Q: What does PBEsol give for a neutral Hg-on-Te antisite defect in Hg<sub>3</sub>S<sub>2</sub>Te [P3m1, #156] (24-atom supercell, elemental reference states)?
A: The formation energy is 1.26 eV.

Q: What does PBE give for a substitutional Ag impurity at the Cu site in Ru<sub>3</sub>Cu [P-6m2, #187] (11.1% Ag doping)?
A: The density of states within about 0.4 eV of the Fermi level is 0.792 states/eV per atom.

Q: What does RPBE give for the alpha-GeTe(11-20) surface [R3m, #160] (d<sub>slab</sub> = 10.4 Å) (remark: doubtful: it includes the strain energy of another functional's geometry)?
A: The surface energy is 0.18 J/m².

Q: What does PBE give for a freestanding sheet of Bi<sub>2</sub>Se<sub>2</sub>Te?
A: The ionization potential is 5.95 eV.

Task: estimate the PET-OMAD-S (machine-learned potential) result for Si3GeSn2 [Cm].
Answer: elastic Debye temperature 287.7 K

Q: What does PBEsol give for Bi substituting for Ti in a sheet of TiSe2 (8.33% Bi)?
A: The height between the outermost atoms is 3.208 Å, the mean distance from the doped site to its 6 nearest neighbours is 2.827 Å and the change in area per atom is 4.086 %.

Q: What does PET-OMAD-S (machine-learned potential) give for HgTe [F-43m]?
A: The bulk modulus is 37 GPa.
Measurements on it find a bulk modulus of 43 GPa (zincblende).

Q: What does PBEsol give for a neutral vacancy on the Zr sublattice in ZrSiO [P4/nmm, #129] (24-atom supercell, elemental reference states)?
A: The formation energy is 3.02 eV.